Computed values

PBEsol on rescaled r²SCAN geometries run on RuSi (Pm-3m), free-standing 3.06 nm thick (100) film, 21 atomic layers, both faces Si-terminated, 300 K, current along [010] (remark: not checked against measurements) finished: ballistic-limit G/W (chemical potential shift Δμ = -0.2 eV) = 21.3 G₀/nm, ballistic-limit G/W (chemical potential shift Δμ = -0.1 eV) = 20.6 G₀/nm, ballistic-limit G/W (chemical potential shift Δμ = +0.1 eV) = 18.5 G₀/nm, ballistic-limit G/W (chemical potential shift Δμ = +0.2 eV) = 17.9 G₀/nm
r2SCAN run on hafnon (HfSiO4), F on the O site neighboring a Si-site vacancy (F_O–V_Si), charge -3, atom: O with 2 Hf at 1.92 to 1.97 Å, 1.8 Å from the defect finished: ground-state Bader charge of O = -1.16 e, shift in the QTAIM atomic charge of O from its value in the defect-free crystal = 0.32 e
RPBE//rev-vdW-DF2 run on reaction Rh(C2H4)2(acac)* → Rh(C2H4)(acac)* + C2H4* on Rh(111) precovered with 23.5 B per nm², 1.57 nm² cell, acac: acetylacetonate (remark: an adsorbed state may be short-lived; the layer has a lower arrangement that the search missed; the surface itself rearranges; the search may have missed a lower arrangement of the layer; the reactant is unbound in this method, so this means little) finished: activation energy from the adsorbed reactant = 0.06 eV
RPBE//r²SCAN+rVV10 run on MnCl2(10-14), reaction Mn(PF3)* + PF3(g) → Mn(PF3)2* at a top Mn atom (originally bonded to 5 Cl), 1.58 nm² cell (remark: not checked against measurements; a state may be metastable) finished: ligand-uptake reaction energy = 0.85 eV
r²SCAN ΔSCF run on amorphous gallium-zinc oxide (1:2 Ga:Zn), Zn atom (with a share of the trapped electrons; neighbours O at 1.94, 1.98 and 2.00 Å; nearest metal Zn at 2.50 Å; 1.76 Å from the defect) at an O vacancy with one H 3.9 Å away (charge -1; as H on metal; the missing O was bonded to 4 Zn; the metals nearest to the vacant site are Zn at 1.6 Å, Zn at 1.8 Å, Zn at 1.9 Å, Zn at 2.1 Å and Zn at 2.9 Å) (remark: not checked against measurements; a learned potential made the glass; it may ionize in a larger cell; metals trap two of the electrons, and in HSE06 such forms are almost never as stable as charge +1; without the cell's charged background, about 0.2 eV higher per unit of positive charge) finished: Zn 2p binding energy relative to the average for zinc in the defect-free film = -0.61 eV
ωB97M-V/SMD//B3LYP-D4 run on Si-N bond cleavage in Si(NH2)(OH)2-NHSiH3 (silicon nitride cluster model) by HO2⁻ in water, O-O bond of HO2⁻ retained, 3 further explicit waters, etchant at 1 mol/L, associative path (remark: this method missed its lab check; a deeper minimum may come first, from which it would be higher; ωB97M-V's Si-N barriers are far below those from measured etch rates) finished: gas-phase electronic energy term in the Gibbs free energy barrier ΔG‡ at 25 °C = -99.7 kJ mol⁻¹, solvation contribution to the Gibbs free energy of activation (implicit solvent, 25 °C) = 69.7 kJ mol⁻¹, contribution of the zero-point energy change to the free energy of activation at 25 °C = 9.9 kJ mol⁻¹, thermal contribution to the activation enthalpy (excluding zero-point energy) at 25 °C = -5.3 kJ mol⁻¹, entropy term (-TΔS) of the free energy barrier at 25 °C = 64.5 kJ mol⁻¹
PBEsol on rescaled r²SCAN geometries run on Cu (Fm-3m), Mn-Ti pair (Mn on Cu's site and Ti on Cu's site), 108-site supercell, 4.40 Å apart, on lattice sites 4.37 Å apart, sharing 2 host neighbours (remark: the same calculation in r2SCAN missed its lab check on indium's pairs in Cu and Ag) finished: E_b (positive if bound) = 0.044 eV
ωB97M-V/C-PCM//B3LYP-D4 run on reaction Si(OH)3-OSn(OH)3 + HF (aqueous Si–O cleavage, Sn silicate cluster model), 3 further explicit waters, etchant at 1 mol/L, associative path (remark: this method missed its lab check; includes the metal's uptake of water; the metal may hold too few waters; forms with a further bridge, which can be much lower, were left out) finished: G_rel of the 1st TS (forming Si–F bond, 25 °C, zero at separated reactants) = -14.5 kJ mol⁻¹, ΔG for forming the first intermediate, an adduct, from the separate reactants at 25 °C = -21.3 kJ mol⁻¹, Gibbs free energy change from the isolated reactants to the second transition state (involving 2 H transfers) at 25 °C = -1.7 kJ mol⁻¹, Gibbs free energy of the second intermediate (adduct) relative to the separated reactants at 25 °C = -45.3 kJ mol⁻¹, relative Gibbs energy of TS3 (Si-O scission, 25 °C, separated reactants = 0) = -25.9 kJ mol⁻¹
rev-vdW-DF2 run on interstitial N atom beneath the Ru(10-11) surface, the most weakly bound atom of an adsorbed layer of 4.5 N atoms/nm² (3 per cell), with the others left on the surface, most stable site up to 2.15 Å deep finished: height h of N above the top atoms of the bare surface = -0.43 Å, nearest-neighbor N–Ru distance = 1.85 Å, distance from N to its nearest N neighbor in the adlayer = 3.77 Å, partial charge on N from Bader analysis = -0.97 e
optB88-vdW on rev-vdW-DF2 geometries run on bare Ag(111), ordered monolayer of the phosphonic acid C18H39O3P (R-PO(OH)2 → RPO3* + H2, R = octadecyl) (remark: this kind of calculation missed its lab check) finished: surface density that minimises the energy per adsorbed molecule (3.47, 3.97 and 4.63 compared) = 3.47 molecules/nm²
r²SCAN+rVV10 run on bare, unpassivated (001) surface of the C54 polymorph of TiSi2, surface Ti atom (bonded to 8 Si, and to N of the adsorbate; 0.1 Å above the adsorbate-free surface's top heavy atom) beside intact adsorbed W(NtBu)2(NMe2)2, coverage 0.64 per nm² (remark: the thin slab distorts; the surface is metastable, as it has a lower form; partly dissociated, with a bond stretched by over 18%; a bond of the surface opens) finished: minimum Ti–Si bond length = 2.59 Å, d_max(Ti–Si) = 3.05 Å, Ti–N bond length to the adsorbate = 2.08 Å
HSE06 at r²SCAN's lattice run on GaN, In on the Ga site neighboring Si on the Ga site (In_Ga–Si_Ga), charge +1, C1 symmetry, local vibrational mode: the highest of 7, mainly a stretch of N-Si finished: harmonic vibrational frequency = 813 cm-1
r2SCAN run on beta-Ga2O3 (C2/m, monoclinic), N on the O site neighboring S on the O site (N_O–S_O), charge -1, on the O site with 4 Ga at 1.87 to 2.07 Å and the O site with 3 Ga at 1.84 to 1.94 Å (remark: such values missed their lab check, which had only other elements) finished: average change in gallium 2p binding energy from its perfect-crystal value for 2 atoms 1.6 Å from the defect center (initial-state approximation) = -0.53 eV, ΔE_B(Ga 2p) w.r.t. perfect bulk (initial-state approx., 1 atom, 2.5 Å from defect center) = -0.61 eV, ΔE_B(Ga 2p) w.r.t. perfect bulk (initial-state approx., 1 atom, 3.2 Å from defect center) = -0.73 eV, Ga 2p BE(defective) − BE(pristine), initial state only, 2-atom mean for the lower-valued of 2 kinds of site at 3.3 Å from the defect centre = -0.37 eV, Ga 2p BE shift vs. defect-free bulk in the initial-state approximation (single atom 3.3 Å from the defect centre, higher-valued of 2 environments at this distance) = 0.00 eV
r2SCAN run on amorphous gallium-zinc oxide (5:1 Ga:Zn), Ga atom (bonded to 5 O at 1.91 to 1.98 Å), defect-free, quenched sample 7 (remark: such values missed their lab check; a learned potential made the glass) finished: NQCC C_Q for Ga-71 = 20.7 MHz, quadrupolar asymmetry = 0.31
HSE06 ΔSCF on r²SCAN geometries run on a-In–Ga–Zn–O with cation ratio In:Ga:Zn = 1:3:6, Ga atom (with a share of the trapped electrons; neighbours O at 1.86, 1.91 and 1.93 Å; nearest metal Ga at 2.43 Å; 2.82 Å from the defect) at an O vacancy holding one H (charge -1; as H on metal; the missing O was bonded to 1 Ga and 3 Zn; nearest metals Zn at 1.9 Å, Zn at 2.0 Å, Ga at 2.1 Å, Zn at 2.7 Å and Ga at 2.8 Å) (remark: not checked against measurements; a learned potential made the glass; metals trap two of the electrons, and in HSE06 such forms are almost never as stable as charge +1; without the cell's charged background, about 0.2 eV higher per unit of positive charge) finished: Ga 2p binding energy relative to the average for gallium in the defect-free film = -0.27 eV
optB88-vdW on rev-vdW-DF2 geometries run on bare Au(111) surface, ordered monolayer of the thiol C6H5F9S (R-SH → RS* + ½ H2, R = 1H,1H,2H,2H-perfluorohexyl), 2.29 molecules per nm², 1 per cell (remark: not checked against measurements; without the metal adatoms that real thiolates bind; without the herringbone reconstruction) finished: per-molecule reaction energy ΔE_r (from the uncoated surface and gaseous reactant, ΔE_r < 0 favorable) = -1.28 eV